Computed values

Compound & Space group & Case & Theory & Density of states within about 0.4 eV of the Fermi level [states/eV per atom] \\
\hline
WIr2Rh & Amm2 & - & SG4 & 0.615 \\
cubic Ti2Rh6B & Fm-3m & tantalum dopant on a titanium site, site fraction 1/8 & hybrid DFT (HSE06) & 0.411 \\
Ni3InSnSe2 & R-3m & Te substituting for Se, 1 in 8 & LAK & 0.458 \\
tetragonal Hf3TiC2N2 & P4/mmm & neutral carbon vacancy (next to 6 Hf), cell size N_atoms = 32 & r2SCAN+SOC & 0.320 \\